Computed values

According to r2SCAN, LaBiIrO6 in Pc has a maximum magnetic moment on an individual atom of 0.76 μB, a spontaneous magnetization of 0.00 T and an energy gain of the FM state over the most stable alternative spin configuration of -180 meV per magnetic atom.